First-principles data

r²SCAN predicts that a Zn atom (bonded to 4 O; 3.95 Å from the defect) at an O vacancy (charge 0; the missing O was bonded to 2 In and 1 Ga; nearest metals Ga at 1.5 Å, In at 1.8 Å, In at 2.4 Å, Zn at 3.2 Å and Zn at 3.2 Å) in amorphous InGaZnO4 (cooled at 3 K/ps) (remark: such values missed their lab check; a learned potential made the glass) has a ⁶⁷Zn C_Q of 10.6 MHz and a quadrupolar asymmetry of 0.27.